Calculated properties

1. the first transition state in the aqueous cleavage of the Si-Si bond of Si(OH)2-Si on an edge of a ten-atom cage cut from silicon and capped with H, as on a (100) face (a cluster model of silicon) by OH⁻ with N(CH3)4⁺, 3 further explicit waters, etchant at 1 mol/L, its parts already together, associative path; at this point: Si-O forms: B3LYP-D4/C-PCM Si–Si distance to the leaving group 2.363 Å, magnitude of the imaginary vibrational frequency 170 1/cm, r(Si–O, forming) 2.422 Å, bond angle between the attacking and departing groups 80 °
2. silicon carbodiimide nitride [Aea2], Co_{Si}: r²SCAN with HSE06 band edges (remark: this method missed its lab check on levels) zero-phonon line for hole capture in charge state -2 3.22 eV, Franck–Condon relaxation energy on hole trapping by the -2 charge state 0.55 eV, average phonon energy for hole capture in charge state -2 119 meV, lower bound to the Huang-Rhys S factor for hole capture at a centre in charge state -2 4.6, classical barrier for nonradiative hole capture in charge state -2 3.28 eV, PL FWHM (300 K, hole capture, initial charge -2) 0.61 eV
3. amorphous In-Ga oxide (In:Ga = 1:1), In atom (bonded to 6 O; 3.40 Å from the defect) at interstitial H (charge -1; as H on metal; nearest metals Ga at 1.8 Å, In at 2.1 Å, In at 2.3 Å, In at 3.0 Å and Ga at 3.3 Å): DFT-r2SCAN (remark: such values missed their lab check, which had only other elements; a learned potential made the glass; usually not the lowest form at this charge) ¹¹⁵In NQCC (C_Q) 290 MHz, quadrupole asymmetry parameter η 0.39
4. h-BN [P63/mmc], C on N's site, at the measured lattice, charge +1: DFT-r2SCAN (remark: such values missed their lab check, which had only other elements) B 1s binding-energy shift from the defect-free crystal in the initial-state approximation (average of 3 atoms 1.5 Å from the defect center) 0.24 eV, B 1s binding-energy shift from the defect-free crystal in the initial-state approximation (average of 3 atoms 2.9 Å from the defect center) 0.94 eV, B 1s binding-energy shift from the defect-free crystal in the initial-state approximation (average of 2 atoms 3.3 Å from the defect center) 0.65 eV
5. Al adatom at the Se surface of suspended single-layer Janus 2H-WSSe: rev-vdW-DF2 thermodynamically stable charge state with the Fermi level at mid-gap 1 e
6. germanium [P6_3/mmc], hexagonal-diamond structure, in tension along [10-10], other stresses relaxed: DFT-r2SCAN transverse strain perpendicular to the loading direction and to [-12-10] at 15% tensile strain -1.7 %, transverse strain perpendicular to the loading direction and to [-12-10] at 17.5% tensile strain -2.2 %, transverse strain perpendicular to the loading direction and to [-12-10] at 20% tensile strain -2.7 %, transverse strain perpendicular to the loading direction and to [-12-10] at 22.5% tensile strain -3.2 %, transverse strain perpendicular to the loading direction and to [-12-10] at 25% tensile strain -3.8 %
7. zero-bias junction of FE ZrO2(001) (Pca2_1) with N-terminated TiN(111) on both sides, 8 cation planes thick, rock-salt TiN strained to fit the film, abrupt single-domain model, polarization counted from cubic fluorite: PBEsol on r²SCAN+rVV10 geometries (remark: the same calculation in HSE06 missed its lab check; an electrode reconstructed) E_C − E_F at the interface that the polarisation points away from 2.07 eV, E_C − E_F at the interface that the polarisation points towards 3.59 eV, Φ_p (P pointing away from the interface) 1.82 eV, Schottky barrier for holes Φ_Bp (P toward the contact) 0.29 eV
8. amorphous indium gallium zinc oxide with an atomic ratio of In:Ga:Zn = 10:1:1, H atom (neighbours Ga at 1.56 Å (which has 3 O); nearest O at 2.81 and 2.85 Å) at an O vacancy holding one H (charge 0; as H on metal; the missing O was bonded to 2 In and 1 Ga; nearest metals In at 2.1 Å, Ga at 2.2 Å, In at 2.4 Å, Zn at 3.8 Å and In at 3.9 Å): DFT-r2SCAN (remark: not checked against measurements; a learned potential made the glass; it may ionize in a larger cell; this form is never the stable one in HSE06) ¹H isotropic hyperfine parameter a 56.6 MHz, A_min(¹H) (hyperfine principal value of smallest magnitude) 53.1 MHz, principal value of A(¹H) with the second-largest magnitude 54.3 MHz, ¹H HFCC (largest-magnitude principal component) 62.2 MHz
9. thermal ALD of Mo5Si3 on Si-terminated Mo5Si3(110) from MoO2Br2, then SiH4, doses: 10 Pa for 2 s then 100 Pa for 10 s, with 5 s purges: a mean-field microkinetic model on r²SCAN+rVV10//rev-vdW-DF2 (worse than guessing on published processes) (remark: this model missed its lab check; some by-products' volatility is assumed; saturation is unsure, as dense layers rebuild the surface; no growth of Mo5Si3, with solid SiO2 favoured; that may be false, as this functional puts deposition too far uphill) net Mo loading per cycle at T = 100 °C 0.00 atoms/nm², net Si loading per cycle at T = 100 °C 0.00 atoms/nm², net Mo loading per cycle at T = 300 °C 0.00 atoms/nm², net Si loading per cycle at T = 300 °C 0.00 atoms/nm², net Mo loading per cycle at T = 400 °C 0.00 atoms/nm², net Si loading per cycle at T = 400 °C 0.00 atoms/nm²
10. amorphous gallium zinc oxide with an atomic Ga:Zn ratio of 2:1, Ga atom (bonded to 4 O; 3.62 Å from the defect) at an O vacancy (charge 0; the missing O was bonded to 2 Ga and 1 Zn; nearest metals Ga at 1.5 Å, Ga at 1.7 Å, Zn at 2.6 Å, Zn at 3.2 Å and Ga at 3.6 Å): DFT-r2SCAN (remark: not checked against measurements; a learned potential made the glass; with the core hole its sign may differ) initial-state Ga 1s core-level binding energy shift relative to the Ga average in the defect-free film -0.20 eV, initial-state ΔBE(Ga 1s) vs. the same atom without the defect -0.01 eV
11. pristine Ag(111) surface, reaction AlMe3 → AlMe2* + Me* (dissociative adsorption), 1.15 nm² cell: RPBE//r²SCAN+rVV10 (remark: not checked against measurements) adsorption energy prior to reaction, negative for binding 0.39 eV, energy change on going from the separated reactants to the product 1.10 eV
12. HZO [Pc], W_{Hf}–Y_{Hf} pair, polar orthorhombic phase, Hf and Zr in alternate (001) planes, charge 0, spin 1/2, about C1 symmetry, nucleus: O with 1 W at 2.07 Å, 2 Zr at 2.17 to 2.33 Å and 1 Hf at 2.29 Å, 2.07 Å from the atom with the most spin: DD-PBE0 on HSE06 geometries ¹⁷O Fermi contact term 0.73 MHz, ¹⁷O anisotropic HFCC A_aniso (A∥ = A_iso + 2A_aniso) -4.92 MHz, oxygen-17 quadrupole coupling constant (QCC) -2.12 MHz, net unpaired spin inside the atomic Voronoi polyhedron 0.040 electrons
13. amorphous gallium zinc oxide with an atomic Ga:Zn ratio of 5:1, O atom (bonded to 3 Ga; 3.78 Å from the defect) at an O vacancy (charge +2; the missing O was bonded to 2 Ga and 1 Zn; nearest metals Ga at 2.1 Å, Ga at 2.5 Å, Zn at 2.6 Å, Ga at 2.9 Å and Ga at 3.3 Å): LAK on r²SCAN geometries (remark: such values missed their lab check; a learned potential made the glass; includes a lasting rearrangement of the glass; the sign means little, as η is near 1) ¹⁷O QCC (C_Q) 3.92 MHz
14. 2H-MoSe2 (P63/mmc) with Sb on 1% of the Se sites (3.2×10²⁰ cm⁻³), bulk layered crystal, periodic array of neutral dopants, at the undoped r2SCAN+rVV10 lattice, site symmetry 3m: r²SCAN+rVV10 (remark: not checked against measurements) average distance from Sb to its nearest neighbors 2.734 Å, displacement Δr of Sb relative to the host lattice site 0.26 Å, average first-shell distance around the replaced atom in the undoped lattice 2.530 Å
15. amorphous indium zinc oxide with an atomic In:Zn ratio of 1:5, O atom (neighbours Zn at 1.91 Å (which has 4 O), Zn at 1.93 Å (4 O), In at 2.02 Å (5 O)), defect-free, quenched sample 6, 1 eV broadening, energy scale calibrated to ZnO's measured peak: r²SCAN with half a core hole (remark: not checked against measurements; a learned potential made the glass) O K-edge XANES peak height (absolute cross section, peak 1 of 4) 0.79 Mb, O K-edge XAS intensity at the top of peak 2 of 4 (as a cross section) 0.79 Mb, O K-edge XANES intensity at the top of peak 3 of 4 (as a cross section) 0.82 Mb, oxygen K-edge X-ray absorption cross section at peak 4 of 4 0.49 Mb
16. diamond (carbon), N_{C}–Va_{C} pair, net spin 2 μB at charge -1 and 1 μB at charge -2: DFT-r2SCAN (remark: from an extrapolated curve; such values missed their lab check) ΔE_rel at q = -2, initial geometry q = -1 0.10 eV, dimensionless Huang–Rhys coupling constant S for the defect relaxing in charge state -2 from its charge -1 geometry 1.2
17. layered hexagonal (held flat) AlN with P on 4.17% of the anion sites, stress-free, Al48P2N46 cell: DFT-r2SCAN (remark: not checked against measurements) a-axis lattice constant 3.315 Å, c-axis length 4.244 Å
18. clean rhodium (111) surface, ordered monolayer of the alkyne C20H38 (R-C≡CH → RCC* + ½ H2, R = octadecyl): r²SCAN+rVV10 on rev-vdW-DF2 geometries (remark: not checked against measurements; a small difference, which magnifies errors) differential reaction energy per molecule from 4.02 to 4.60 molecules/nm² (negative = favorable) -2.9 eV, differential reaction energy per molecule from 4.60 to 5.36 molecules/nm² (negative = favorable) -2.6 eV
19. platinum dialuminide [Fm-3m], bound Ar–vacancy pair, with the vacancy on the Pt site,: DFT-r2SCAN (remark: not checked against measurements; the lowest interstitial has a host atom off its site, which may take a high barrier to reach; in the undisturbed crystal it would dissolve less, bind to vacancies much more strongly and perhaps move faster) log10 of the vacancy concentration per host atom required to trap 50% of the Ar at 100 °C -28.7, log10 of the vacancy concentration per host atom required to trap 50% of the Ar at 400 °C -15.8, log10 of the vacancy concentration per host atom required to trap 50% of the Ar at 800 °C -9.9
20. zero-bias junction of FE Hf0.5Zr0.5O2(001) (Pca2_1) with Ti-terminated TiN(111) on both sides, 8 cation planes thick, ordered alloy, rock-salt TiN strained to fit the film, abrupt single-domain model, polarization counted from cubic fluorite, with Hf in place of all the outermost cations at its top interface, at the top electrode: PBEsol on r²SCAN+rVV10 geometries (remark: the same calculation in r2SCAN+rVV10 missed its lab check; includes any change in the interface's bonding) switching-induced shift of the electron injection barrier (P away from minus toward the electrode) -0.17 eV
21. Y2Si2O7 glass, one Kr atom, at one cell's lowest site, centred 2.44 Å from the nearest atom of the undisturbed glass, closest contact Kr to O 2.82 Å, at rest: r²SCAN+rVV10 (remark: a learned potential made the glass; bonds of the glass change) Bader charge on Kr 0.02 e, max. atomic displ. (host atoms) 1.71 Å, energy cost of deforming the glass 0.52 eV, residual E_strain (gas removed) 0.18 eV
22. AlN(10-10), outermost Al atoms each bonded to one NH2, outermost N atoms each bonded to one H, reaction N-H* + N-Ta(NH2)4* → (N)2Ta(NH2)3* + NH3 (condensation; following N-H* + TaCl5 → N-TaCl4* + HCl and then N-TaCl4* + NH3 → N-TaCl3(NH2)* + HCl and then N-TaCl3(NH2)* + NH3 → N-TaCl2(NH2)2* + HCl and then N-TaCl2(NH2)2* + NH3 → N-TaCl(NH2)3* + HCl and then N-TaCl(NH2)3* + NH3 → N-Ta(NH2)4* + HCl; the grafted Ta is bonded to one N of the surface), 0.93 nm² cell: transition-state theory on RPBE//r²SCAN+rVV10 (remark: not checked against measurements; a surface group had already gained or lost an atom, unlike in the equation; the products lie above the transition state; the starting fragment isn't quite the equation's) log10 of the rate constant in s⁻¹ from an intermediate at 100 °C 6.9, log10 of the rate constant in s⁻¹ from an intermediate at 200 °C 8.2, log10 of the rate constant in s⁻¹ from an intermediate at 300 °C 9.0, log10 of the rate constant in s⁻¹ from an intermediate at 400 °C 9.5
23. TaC/Ga0.67Sc0.33N/TaC stack in short circuit ((0001)-oriented wurtzite film, Ta-terminated (111) electrodes), 8 cation planes thick, ordered alloy with zigzag chains of the rarer cation, rock-salt TaC strained to fit the film, abrupt single-domain model: r²SCAN+rVV10 (remark: not checked against measurements) out-of-plane electric field E_z inside the film (negative if antiparallel to P) -4.5 MV/cm
24. iron [Im-3m], in shear on (123) along [11-1], other stresses relaxed: DFT-PBEsol length of the most stretched Fe–Fe bond at 17.5% shear strain 3.019 Å, length of the most stretched Fe–Fe bond at 19.5% shear strain 3.061 Å, length of the most stretched Fe–Fe bond at 21% shear strain 3.097 Å, length of the most stretched Fe–Fe bond at 21.9% shear strain 3.120 Å, length of the most stretched Fe–Fe bond at 22.8% shear strain 3.146 Å, length of the most stretched Fe–Fe bond at 24.5% shear strain 3.207 Å